First-principles data

We ran r2SCAN+rVV10 on La$_4$BBrCl$_4$ [No. 12] and found that its reflectance (450 nm) is 15 %, its reflectance (550 nm) is 18 %, its reflectance (633 nm) is 18 % and its reflectance (650 nm) is 18 %. We ran r2SCAN on La2Rh4ZnGe3 [P-4m2] and found that its reflectance (450 nm) is 49 %, its reflectance (550 nm) is 52 %, its reflectance (633 nm) is 51 % and its reflectance (650 nm) is 51 %. We ran r2SCAN on PdSb [P21/m] and found that its reflectance (450 nm) is 62 %, its reflectance (550 nm) is 68 %, its reflectance (633 nm) is 70 % and its reflectance (650 nm) is 71 %. When Y3Ni5Si [Imma] is calculated with r2SCAN, the reflectance (450 nm) is 48 %, the reflectance (550 nm) is 52 %, the reflectance (633 nm) is 56 % and the reflectance (650 nm) is 56 %. When BeMoWB [No. 38] is calculated with r2SCAN, the reflectance (450 nm) is 47 %, the reflectance (550 nm) is 49 %, the reflectance (633 nm) is 48 % and the reflectance (650 nm) is 49 %. When AuBaSb [No. 194] is calculated with r2SCAN+rVV10, the reflectance (450 nm) is 40 %, the reflectance (550 nm) is 50 %, the reflectance (633 nm) is 51 % and the reflectance (650 nm) is 50 %. We ran r2SCAN on BiPd$_6$ [No. 166] and found that its reflectance (450 nm) is 55 %, its reflectance (550 nm) is 58 %, its reflectance (633 nm) is 64 % and its reflectance (650 nm) is 64 %. When Pd$_6$TaTe [No. 123] is calculated with r2SCAN, the reflectance (450 nm) is 52 %, the reflectance (550 nm) is 58 %, the reflectance (633 nm) is 56 % and the reflectance (650 nm) is 56 %.